Relaxed structures from a DFT study of these cases:
- perovskite BaTiO3 with 4 La for Ba and 4 Ga for Ti in 8 formula units; one quasi-random cell, stress-free
- perovskite LaGaO3; stress-free

They can include metastable forms, forms that only their symmetry keeps from distorting, and reference structures, such as a clean host or a free molecule. Many lattices were held, and may come from another functional. Learned potentials proposed many of the starting structures, and made any amorphous part.

A crystal, started in the perovskite structure (BaGaLaTiO6), relaxed in PBEsol with the lattice free:
{"group": "Cc", "cell": {"a": 11.071, "b": 11.083, "c": 7.903, "beta": 90.25}, "sites": [["Ba", "4a", 0.248, 0.2539, 0.9933], ["Ba", "4a", 0.4947, 0.5, 0.9907], ["Ga", "4a", 0.2476, 0.4997, 0.2449], ["Ga", "4a", 0.4973, 0.2489, 0.245], ["La", "4a", 0.0037, 0.4995, 0.5026], ["La", "4a", 0.2477, 0.2572, 0.5023], ["O", "4a", 0.0001, 0.2564, 0.4884], ["O", "4a", 0.1021, 0.3926, 0.2488], ["O", "4a", 0.1186, 0.1148, 0.738], ["O", "4a", 0.1336, 0.3629, 0.7261], ["O", "4a", 0.1375, 0.1398, 0.2507], ["O", "4a", 0.2367, 0.4972, 0.4938], ["O", "4a", 0.2558, 0.0031, 0.4903], ["O", "4a", 0.357, 0.3578, 0.2621], ["O", "4a", 0.361, 0.1357, 0.7341], ["O", "4a", 0.3812, 0.3782, 0.7349], ["O", "4a", 0.3908, 0.1028, 0.2405], ["O", "4a", 0.4955, 0.237, 0.497], ["Ti", "4a", 0.2495, 0.0012, 0.7496], ["Ti", "4a", 0.4982, 0.2495, 0.7446]]}

A crystal, started in the perovskite structure (BaGaLaTiO6), relaxed in r2SCAN+rVV10 with the lattice free:
{"group": "Cc", "cell": {"a": 11.102, "b": 11.112, "c": 7.904, "beta": 90.2}, "sites": [["Ba", "4a", 0.248, 0.2541, 0.9938], ["Ba", "4a", 0.4947, 0.4996, 0.9923], ["Ga", "4a", 0.2477, 0.4997, 0.2449], ["Ga", "4a", 0.4974, 0.2491, 0.2449], ["La", "4a", 0.0038, 0.4996, 0.5003], ["La", "4a", 0.2475, 0.2579, 0.5012], ["O", "4a", 0.0021, 0.2553, 0.4889], ["O", "4a", 0.1067, 0.3883, 0.2482], ["O", "4a", 0.1217, 0.1185, 0.7397], ["O", "4a", 0.1291, 0.3675, 0.7291], ["O", "4a", 0.134, 0.1363, 0.2478], ["O", "4a", 0.2374, 0.4962, 0.4938], ["O", "4a", 0.2556, 0.0061, 0.4905], ["O", "4a", 0.3604, 0.3613, 0.2595], ["O", "4a", 0.3655, 0.1315, 0.7389], ["O", "4a", 0.3777, 0.3753, 0.7353], ["O", "4a", 0.3865, 0.1073, 0.2383], ["O", "4a", 0.4933, 0.2367, 0.4966], ["Ti", "4a", 0.2495, 0.0008, 0.7487], ["Ti", "4a", 0.4981, 0.2495, 0.7447]]}

A crystal, started in the perovskite structure (BaGaLaTiO6), relaxed in LDA with the lattice free:
{"group": "Cc", "cell": {"a": 10.977, "b": 10.988, "c": 7.826, "beta": 90.23}, "sites": [["Ba", "4a", 0.2479, 0.254, 0.9931], ["Ba", "4a", 0.4945, 0.4998, 0.991], ["Ga", "4a", 0.2477, 0.4997, 0.2447], ["Ga", "4a", 0.4973, 0.2491, 0.2447], ["La", "4a", 0.0035, 0.4995, 0.5009], ["La", "4a", 0.2474, 0.2571, 0.5015], ["O", "4a", 0.001, 0.2562, 0.4891], ["O", "4a", 0.1037, 0.3913, 0.2483], ["O", "4a", 0.1193, 0.1161, 0.739], ["O", "4a", 0.1323, 0.3644, 0.7277], ["O", "4a", 0.1368, 0.1387, 0.2504], ["O", "4a", 0.2371, 0.4964, 0.4937], ["O", "4a", 0.2558, 0.004, 0.4916], ["O", "4a", 0.3579, 0.3587, 0.261], ["O", "4a", 0.3625, 0.1346, 0.7362], ["O", "4a", 0.3801, 0.3777, 0.7354], ["O", "4a", 0.3899, 0.1041, 0.2407], ["O", "4a", 0.4947, 0.2374, 0.4968], ["Ti", "4a", 0.2492, 0.0008, 0.7474], ["Ti", "4a", 0.4979, 0.2494, 0.7443]]}
